formula, space group, case, method, remark, specific surface energy [J/m²]
(110)-oriented Sc3Ru2Ir surface, "P4/mmm, No. 123", 4.5 Å film, PET-OMAD-S (machine-learned potential), -, 1.96
(100)-oriented Ba2InO3F surface, "P4/nmm, No. 129", 8.3 Å film, r²SCAN, -, 0.78
La3Al4Ge2, C2/m, "(010) surface, 6.5 Å film", HSE, doubtful: it includes the strain energy of another functional's geometry, 1.20
(10-10)-oriented ScAgGa surface, "P-62m, No. 189", 6.4 Å film, r²SCAN, -, 1.49
Ti2Pd2InBi, I-42d, "(110) surface, 8.8 Å film", r²SCAN, -, 1.50
(11-20)-oriented BaRhBiO6 surface, "P312, No. 149", 10.8 Å film, GGA-PBEsol, -, 0.62
(010)-oriented Sc2MnFeCGe2 surface, "Cm, No. 8", 5.5 Å film, HSE, doubtful: it includes the strain energy of another functional's geometry, 1.71
(010)-oriented Cu2SnTe3 surface, "Imm2, No. 44", 12.9 Å film, WC, -, 0.40
BaCaZn2Sn2, P-3m1, "(11-20) surface, 7.0 Å film", optPBE-vdW, doubtful: it includes the strain energy of another functional's geometry, 0.75
(110)-oriented Sr2Si surface, "Pnma, No. 62", 6.4 Å film, PET-OMAD-S (machine-learned potential), -, 0.42
(110)-oriented Ti3InAl2 surface, "P4/mmm, No. 123", 8.1 Å film, HSE, doubtful: it includes the strain energy of another functional's geometry, 1.72
(010)-oriented Ca3Ir2Ge4 surface, "C2/m, No. 12", 6.4 Å film, r²SCAN, -, 1.09
(0001)-oriented Fe4Co3 surface, "R-3m, No. 166", 11.3 Å film, MEAM (force field), -, 2.60
Au4Si, C2221, "(001) surface, 7.8 Å film", DFT-LDA, doubtful: it includes the strain energy of another functional's geometry, 1.17
(110)-oriented Ti6C3N2 surface, "C2/m, No. 12", 4.3 Å film, r²SCAN, -, 2.97
(010)-oriented Cs2TeO2F4 surface, "C2/m, No. 12", 12.5 Å film, HSE, -, 0.19
(10-11)-oriented Co3Ni2 surface, "R-3m, No. 166", 6.3 Å film, r²SCAN, -, 2.65
Rb2CuCl2Br2, Cmce, "(110) surface, 9.8 Å film", LDA+U, doubtful: it includes the strain energy of another functional's geometry, 0.24
(100)-oriented gamma-TeO2 surface, -, 8.6 Å film, SG4, doubtful: it includes the strain energy of another functional's geometry, 0.43
(101)-oriented Nb5Cu surface, "P4/mmm, No. 123", 12.4 Å film, r²SCAN, -, 2.51
(110)-oriented ScTi2Fe3 surface, "P4/mmm, No. 123", 12.5 Å film, MACE-MPA-0 (machine-learned potential), -, 2.00
In2Sn, C2/m, "(001) surface, 13.0 Å film", r²SCAN, -, 0.29
(11-20)-oriented ordered Mg0.2Cd0.8S0.4Te0.6 surface, "R3m, No. 160", 4.4 Å film, BEEF-vdW, doubtful: it includes the strain energy of another functional's geometry, 0.23
(010)-oriented HNiOCl surface, "R3m, No. 160", 9.7 Å film, r²SCAN, -, 0.39